Simulation summary

crystal & space group & functional & result \\
\hline
Fe3Co3Ni2 & Immm & PBEsol+DMFT & highest long-lived on-site d-electron moment in the paramagnetic (PM) phase 2.296 μ_B; maximum equal-time d-shell moment 2.612 μ_B \\
Al1 Co2 Sb1 Ta2 & I-42d & r²SCAN & formation energy per atom -0.36 eV per atom \\